Computed values

N interstitial inside the layer of free-standing monolayer 2H-MoTe2 was studied in rev-vdW-DF2, where its stable charge state at midgap Fermi level equals 0.00 e.